First-principles data

Si(111), with one H on each top Si atom, etch step (*Si)3Si• + HBr(g) → (*Si)3SiBr + H(g) (the dangling bond taking Br from HBr), 1.15 nm² cell / HSE06-D3(BJ)//r²SCAN+rVV10 (remark: its k-points omit Γ, so the gap may be too wide) / lowest unoccupied eigenvalue of the reacted slab, referenced to the vacuum level, with no gas-phase products present -3.65 eV